AMSET without the carriers' screening of phonons (r2SCAN's bands fitted to HSE06's, with spin-orbit coupling) gives Zn4SeS3 [R3m] an n-type carrier mobility at 900 K computed with AMSET of 52 cm²/Vs, a maximum n-type power factor at 900 K (AMSET) of 4.7 μW/(cm K²), a thermoelectric power from AMSET for 10¹⁹ electrons/cm³ at 900 K of -234 μV K⁻¹, a maximum n-type thermoelectric figure of merit at 900 K for an assumed κL of 0.33, a second-best-axis μn at 900 K computed with AMSET of 53 cm²/Vs and an intrinsic electron–polar-phonon scattering rate at 900 K of 147.3 per ps. r2SCAN predicts that Ga2AlN3 [Cmc21] (temperature: 300, grain: 20) has a phonon thermal conductivity along the c axis at 300 K from r2SCAN Boltzmann transport calculations of 123.09 W m⁻¹ K⁻¹. r2SCAN predicts that Ba3Ca [P63/mmc] (remark: the magnetic order is undecided) has a net magnetization of 0.04 Bohr magnetons per atom. r2SCAN+U gives Zn5O2(AsO4)2 [P-1] a B0 of 72 GPa. r2SCAN+rVV10, for the best-conducting or the mean polarisation predicts that Cs6ScS4 [P63mc] has a photon energy at which the imaginary part of the interband dielectric function reaches 1 (highest-conductivity polarization or polarization average) of 0.89 eV and an energy of the first plasmon for the polarisation of highest conductivity or averaged over polarisations of 0.46 eV. r2SCAN gives the (106) surface of Cu6ZnFe2Ge3S12 [I-4] (remark: may be polar) a surface formation energy of 0.61 J/m². r2SCAN, from the Fermi surface predicts that NaNb5Se8 [C2/m] has an average plasma frequency of 1.70 eV. HSE06, with r2SCAN's spin-orbit correction gives In6S7 [P21/m] a theoretical photodiode Eg of 0.81 eV. r2SCAN predicts that Ti2CdN [P63/mmc] has an E_f of -1.11 eV/atom. r2SCAN gives Ca2GaGeN [P21/m] a B0 of 61 GPa. r2SCAN+rVV10 gives PtSi3P2 [P1] a mass per unit volume of 5.54 g/cc, a ΔE vs. competing phases of -59 meV atom⁻¹ and a cohesion energy of 5.07 eV/atom. r2SCAN predicts that LuMoO4 [C2/c] has a phonon MFP at 50% of cumulative κL at 300 K from the Boltzmann transport equation with r2SCAN of 38.4 nm and a Γ_4ph/Γ_total of heat-carrying phonons at 300 K (r2SCAN, BTE) of 3.7 %. r2SCAN+rVV10 gives InSnS3 [R-3] a lattice thermal conductivity along the most conductive direction at 300 K (dispersion-corrected r2SCAN) of 4.9 W m⁻¹ K⁻¹. r2SCAN gives a (132)-oriented surface of Ir2ZrSi [Cmcm] a surface formation energy of 2.22 J/m². r2SCAN predicts that a (010)-oriented surface of TaZnAl [Amm2] has a work function of 4.48 eV. r2SCAN predicts that TiRu3O8 [Immm] has an a* − b* of 1.7.